{"compound": "ScHfZr4Ge4", "space_group": "P4/m, #83", "method": "DFT (r2SCAN)", "electric field gradient V_zz at Ge [×10²¹ V/m²]": 7.22, "η of the EFG at Ge": 0.02, "Ge NQCC (absolute value) [MHz]": 34.2, "Ge NQR frequency ν_NQR (highest line) [MHz]": 5.70}